[r²SCAN] monoclinic Nb₄V₂Si₃C₃ (space group C2/c, monoclinic): average net Bader charge per Nb atom = 1.37 e, average net Bader charge per V atom = 1.23 e, average net Bader charge per Si atom = -0.86 e, average net Bader charge per C atom = -1.80 e
[r²SCAN] Eu5Ru2O12 (space group C2/m): average net Bader charge per Eu atom = 2.09 e, average net Bader charge per Ru atom = 1.97 e, average net Bader charge per O atom = -1.20 e
[r²SCAN] tetragonal YAu₂Si₂ (space group P4/nmm, tetragonal): average net Bader charge per Y atom = 1.80 e, average net Bader charge per Au atom = -1.29 e, average net Bader charge per Si atom = 0.39 e
[r²SCAN] tetragonal La₂ScPt₄Al₃ (space group P4̄m2, tetragonal): average net Bader charge per La atom = 1.60 e, average net Bader charge per Sc atom = 1.52 e, average net Bader charge per Pt atom = -2.45 e, average net Bader charge per Al atom = 1.70 e
[r²SCAN] triclinic SrSbF₇ (space group P1̄, triclinic): average net Bader charge per Sr atom = 1.76 e, average net Bader charge per Sb atom = 3.42 e, average net Bader charge per F atom = -0.74 e
[r2SCAN+rVV10] monoclinic C₆H₆N₂O (space group P2₁/c, monoclinic): average net Bader charge per C atom = 0.43 e, average net Bader charge per H atom = 0.23 e, average net Bader charge per O atom = -1.26 e, average net Bader charge per N atom = -1.32 e
[r²SCAN] tetragonal NaNi₄P₃ (space group P4/mmm, tetragonal): average net Bader charge per Na atom = 0.82 e, average net Bader charge per Ni atom = 0.15 e, average net Bader charge per P atom = -0.48 e
[r2SCAN+rVV10] triclinic C₁₄H₁₂ClNO₂ (space group P1̄, triclinic): average net Bader charge per C atom = 0.19 e, average net Bader charge per H atom = 0.11 e, average net Bader charge per O atom = -1.20 e, average net Bader charge per N atom = -1.32 e, average net Bader charge per Cl atom = -0.26 e
[r²SCAN] hexagonal La₄VOSe₆ (space group P6₃mc, hexagonal): average net Bader charge per La atom = 1.90 e, average net Bader charge per V atom = 1.19 e, average net Bader charge per O atom = -1.38 e, average net Bader charge per Se atom = -1.23 e
[r²SCAN] orthorhombic Dy₂NiSn₆ (space group Cmmm, orthorhombic): average net Bader charge per Dy atom = 1.44 e, average net Bader charge per Ni atom = -0.53 e, average net Bader charge per Sn atom = -0.39 e
[r²SCAN] orthorhombic Pb₂In₂Si₂O₉ (space group Pna2₁, orthorhombic): average net Bader charge per Pb atom = 1.42 e, average net Bader charge per In atom = 2.00 e, average net Bader charge per Si atom = 3.31 e, average net Bader charge per O atom = -1.49 e
[r²SCAN] monoclinic Ag₄Zn₅Ga₂ (space group C2/m, monoclinic): average net Bader charge per Ag atom = -0.19 e, average net Bader charge per Zn atom = 0.18 e, average net Bader charge per Ga atom = -0.07 e
[r²SCAN] orthorhombic Ca₂PtSn₃ (space group Fmmm, orthorhombic): average net Bader charge per Ca atom = 1.44 e, average net Bader charge per Pt atom = -1.43 e, average net Bader charge per Sn atom = -0.48 e
[r²SCAN] tetragonal Rb₄Cd₃F₁₀ (space group I4/mmm, tetragonal): average net Bader charge per Rb atom = 0.91 e, average net Bader charge per Cd atom = 1.49 e, average net Bader charge per F atom = -0.81 e
[r²SCAN] triclinic BiFeOTe₂ (space group P1, triclinic): average net Bader charge per Bi atom = 1.40 e, average net Bader charge per Fe atom = 0.91 e, average net Bader charge per O atom = -1.24 e, average net Bader charge per Te atom = -0.54 e
[r²SCAN] monoclinic NaCdZr₂F₁₁ (space group C2/m, monoclinic): average net Bader charge per Na atom = 0.92 e, average net Bader charge per Cd atom = 1.57 e, average net Bader charge per Zr atom = 2.90 e, average net Bader charge per F atom = -0.75 e
[r²SCAN] Ti2MnCo5B2 (space group P4/mbm): average net Bader charge per Ti atom = 1.52 e, average net Bader charge per Mn atom = 0.42 e, average net Bader charge per Co atom = -0.47 e, average net Bader charge per B atom = -0.56 e
[r²SCAN] tetragonal Hf₃TiO₈ (space group I4̄2m, tetragonal): average net Bader charge per Hf atom = 2.75 e, average net Bader charge per Ti atom = 2.31 e, average net Bader charge per O atom = -1.32 e
[r²SCAN] rhombohedral YRh₃H₆ (space group R32, rhombohedral): average net Bader charge per Y atom = 1.89 e, average net Bader charge per Rh atom = -0.12 e, average net Bader charge per H atom = -0.25 e
[r2SCAN+rVV10] monoclinic Tl₃ScPu₂S₆ (space group C2/m, monoclinic): average net Bader charge per Tl atom = 0.60 e, average net Bader charge per Sc atom = 1.87 e, average net Bader charge per Pu atom = 1.80 e, average net Bader charge per S atom = -1.21 e
[r2SCAN+rVV10] AuGa2Se4 (space group P-42m): average net Bader charge per Au atom = 0.06 e, average net Bader charge per Ga atom = 1.05 e, average net Bader charge per Se atom = -0.54 e
[r2SCAN+rVV10] rhombohedral YHBr₂ (space group R3m, rhombohedral): average net Bader charge per Y atom = 2.01 e, average net Bader charge per H atom = -0.64 e, average net Bader charge per Br atom = -0.68 e
[r2SCAN+rVV10] Tl3MnSb2Se6 (space group C2/m): average net Bader charge per Tl atom = 0.54 e, average net Bader charge per Mn atom = 1.18 e, average net Bader charge per Sb atom = 1.03 e, average net Bader charge per Se atom = -0.81 e
[r²SCAN] tetragonal Ba₃In₂O₅Cl₂ (space group I4/mmm, tetragonal): average net Bader charge per Ba atom = 1.57 e, average net Bader charge per In atom = 1.90 e, average net Bader charge per O atom = -1.38 e, average net Bader charge per Cl atom = -0.80 e